PET-OMat-S (machine-learned potential) predicts that SnSiC2 [P-4m2] (+0.5% biaxial strain in the (100) plane) has a mean atomic volume of 13.3 Å3/atom.